Formula & Symmetry & Theory & Remark & Heat of formation [eV per atom] & observed \\
\hline
NiSi & Pmmn & DFT (LDA) & doubtful: it includes the strain energy of another functional's geometry & -0.48 & NiSi (Pnma): formation enthalpy -85.3 kJ/mol (298 K) \\
hexagonal ReB2 & - & DFT (r2SCAN) & doubtful: it includes the strain energy of another functional's geometry & -0.46 & - \\
NiCoSi2 & P2_1 & revPBE & doubtful: it includes the strain energy of another functional's geometry & -0.45 & - \\
Au2SrO4 & I4_1/a & DFT (PBEsol) & - & -1.18 & - \\
InAlB6N8 & Cm & DFT (PBEsol) & - & -0.82 & - \\
Ca4Cl5F3 & P-43m & DFT (LDA) & - & -3.18 & - \\
SnZrSe4 & P2/m & DFT (LDA) & - & -0.83 & - \\
MgCd3O4 & Pm & WC & - & -1.46 & - \\